Simulation summary

r²SCAN shifted to the HSE06 gap run on rhombohedral Sr₂BaTeO₆ [No. 148] finished: direct absorption onset at α = 1 μm⁻¹ = 5.68 eV, calculated offset of the absorption onset above the band gap = 0.70 eV, direct absorption onset at α = 10 μm⁻¹ = 6.17 eV, direct contribution to the absorption coefficient at 589 nm = 0.00 per μm, ideal PCE at 0.5 μm absorber thickness (direct transitions only) = 0.0 %
r²SCAN+rVV10 shifted to the HSE06 gap run on RbLiPbBr4 [P21/m] finished: direct absorption onset at α = 1 μm⁻¹ = 4.39 eV, calculated offset of the absorption onset above the band gap = 0.07 eV, direct absorption onset at α = 10 μm⁻¹ = 4.73 eV, direct contribution to the absorption coefficient at 589 nm = 0.00 per μm, ideal PCE at 0.5 μm absorber thickness (direct transitions only) = 0.0 %
r²SCAN shifted to the HSE06 gap run on rhombohedral Al₃K₂RbF₁₂ [No. 166] finished: direct absorption onset at α = 1 μm⁻¹ = 8.97 eV, calculated offset of the absorption onset above the band gap = 0.04 eV, direct absorption onset at α = 10 μm⁻¹ = 10.46 eV, direct contribution to the absorption coefficient at 589 nm = 0.00 per μm, ideal PCE at 0.5 μm absorber thickness (direct transitions only) = 0.0 %
r²SCAN shifted to the HSE06 gap run on rhombohedral BaPbB₂O₆ [No. 148] finished: direct absorption onset at α = 1 μm⁻¹ = 4.09 eV, calculated offset of the absorption onset above the band gap = 0.54 eV, direct absorption onset at α = 10 μm⁻¹ = 4.50 eV, direct contribution to the absorption coefficient at 589 nm = 0.00 per μm, ideal PCE at 0.5 μm absorber thickness (direct transitions only) = 0.0 %
r²SCAN+rVV10 shifted to the HSE06 gap run on monoclinic UBa₃Rb₂S₆ [No. 12] finished: direct absorption onset at α = 1 μm⁻¹ = 3.04 eV, calculated offset of the absorption onset above the band gap = 0.23 eV, direct absorption onset at α = 10 μm⁻¹ = 4.29 eV, direct contribution to the absorption coefficient at 589 nm = 0.00 per μm, ideal PCE at 0.5 μm absorber thickness (direct transitions only) = 3.0 %
r²SCAN shifted to the HSE06 gap run on trigonal WIn₂Ba₃O₉ [No. 164] finished: direct absorption onset at α = 1 μm⁻¹ = 3.96 eV, calculated offset of the absorption onset above the band gap = 0.09 eV, direct absorption onset at α = 10 μm⁻¹ = 4.89 eV, direct contribution to the absorption coefficient at 589 nm = 0.00 per μm, ideal PCE at 0.5 μm absorber thickness (direct transitions only) = 0.1 %
r²SCAN+U shifted to the HSE06 gap run on trigonal IrMnAgCl₆ [No. 163] finished: direct absorption onset at α = 1 μm⁻¹ = 3.41 eV, calculated offset of the absorption onset above the band gap = 0.13 eV, direct absorption onset at α = 10 μm⁻¹ = 3.48 eV, direct contribution to the absorption coefficient at 589 nm = 0.00 per μm, ideal PCE at 0.5 μm absorber thickness (direct transitions only) = 1.8 %
r²SCAN+rVV10 shifted to the HSE06 gap run on triclinic C₁₄H₁₂O₈S [No. 2] finished: direct absorption onset at α = 1 μm⁻¹ = 4.60 eV, calculated offset of the absorption onset above the band gap = 0.35 eV, direct absorption onset at α = 10 μm⁻¹ = 4.65 eV, direct contribution to the absorption coefficient at 589 nm = 0.00 per μm, ideal PCE at 0.5 μm absorber thickness (direct transitions only) = 0.0 %
r²SCAN shifted to the HSE06 gap run on tetragonal GdTl₂NaF₆ [No. 87] finished: direct absorption onset at α = 1 μm⁻¹ = 5.40 eV, calculated offset of the absorption onset above the band gap = 0.06 eV, direct absorption onset at α = 10 μm⁻¹ = 5.74 eV, direct contribution to the absorption coefficient at 589 nm = 0.00 per μm, ideal PCE at 0.5 μm absorber thickness (direct transitions only) = 0.0 %
r²SCAN shifted to the HSE06 gap run on monoclinic LaPbO₂Cl [No. 11] finished: direct absorption onset at α = 1 μm⁻¹ = 4.40 eV, calculated offset of the absorption onset above the band gap = 0.16 eV, direct absorption onset at α = 10 μm⁻¹ = 5.00 eV, direct contribution to the absorption coefficient at 589 nm = 0.00 per μm, ideal PCE at 0.5 μm absorber thickness (direct transitions only) = 0.0 %
r²SCAN+rVV10 shifted to the HSE06 gap run on monoclinic C₁₀H₁₀BaO₈S₂ [No. 15] finished: direct absorption onset at α = 1 μm⁻¹ = 3.79 eV, calculated offset of the absorption onset above the band gap = 0.00 eV, direct absorption onset at α = 10 μm⁻¹ = 3.79 eV, direct contribution to the absorption coefficient at 589 nm = 0.00 per μm, ideal PCE at 0.5 μm absorber thickness (direct transitions only) = 0.3 %
r²SCAN+rVV10 shifted to the HSE06 gap run on C6H6N2O5 [P-1] finished: direct absorption onset at α = 1 μm⁻¹ = 3.90 eV, calculated offset of the absorption onset above the band gap = 0.05 eV, direct absorption onset at α = 10 μm⁻¹ = 5.23 eV, direct contribution to the absorption coefficient at 589 nm = 0.00 per μm, ideal PCE at 0.5 μm absorber thickness (direct transitions only) = 0.1 %